Calculated properties

A manganese-for-gallium substitution neighboring an arsenic-for-nitrogen substitution (MnGa–AsN) in wurtzite GaN (charge +1, spin 3/2, about Cs symmetry, nucleus: Ga with 4 N at 1.94 to 1.98 Å, 3.29 Å from the atom with the most spin, mean of 2 alike) was studied in HSE06 hybrid DFT (remark: the isotropic part lacks core polarization), where its smallest-magnitude principal value of the ⁶⁹Ga hyperfine tensor equals 27.6 MHz, its ⁶⁹Ga A-tensor eigenvalue of intermediate magnitude equals 27.9 MHz and its ⁶⁹Ga principal hyperfine coupling constant (largest in magnitude) equals 32.7 MHz.